r²SCAN run on orthorhombic Fe3Co3Pt2 intermetallic (Fmmm), -2.25% isotropic strain within the (010) plane (remark: doubtful: it relaxed to a cell whose proportions differ from the given one's by over 8%) finished: cell volume per atom = 12.5 Å³/atom
PET-OMAD-S (machine-learned potential) run on Cd2Hg2Te3S (P1) finished: enthalpy of formation = -0.28 eV atom⁻¹
MN15-L run on hexagonal niobium zinc aluminum carbide (Nb4ZnAlC2) (P-6m2) finished: N(E) within ~0.2 eV of EF = 0.441 states/eV per atom
GGA-PBEsol run on orthorhombic Fe5CoZn2 intermetallic (Pbam) finished: cell volume per atom = 11.5 Å³/atom
r²SCAN run on rhombohedral cobalt nickel vanadium sulfide (Co4NiVS8) (R3m) (remark: doubtful: it includes the strain energy of another functional's geometry) finished: enthalpy of formation = -0.63 eV atom⁻¹
HSE06 run on orthorhombic titanium hafnium tantalum oxide (TiHf2TaO8) (C222) (remark: not the ground state) finished: calculated energy band gap = 2.16 eV
optB86b-vdW run on monoclinic C6H8N2O2 (P21/c), P = 2 GPa finished: hole effective mass mh* harmonically averaged over directions = 2.304 m0
PET-OMat-S (machine-learned potential) run on WNi2 (C2/m) finished: enthalpy of formation = 0.01 eV atom⁻¹
PBEsol+U run on cubic barium uranium cobalt oxide (Ba2UCoO6) (Fm-3m) finished: largest on-site spin moment = 2.420 Bohr magnetons
r2SCAN+D3(BJ) run on orthorhombic silver tricyanomethanide (Ima2) finished: hole effective mass mh* harmonically averaged over directions = 2.079 m0
r2SCAN+rVV10 run on monoclinic Mo5Ru3Ni2 intermetallic (Cm), P = 10 GPa finished: N(E) within ~0.2 eV of EF = 0.866 states/eV per atom
GGA-PBEsol run on tetragonal Cr2Ti3C2N3 (I4mm), P = 8 GPa finished: cell volume per atom = 8.8 Å³/atom